{"formula": "Au3GaAl8", "sg": "Pm-3m", "case": "temperature: 1000", "xc": "PET-MAD, by classical dynamics", "mean α_L (300–1000 K) from uMLIP molecular dynamics [10⁻⁶/K]": 14.0}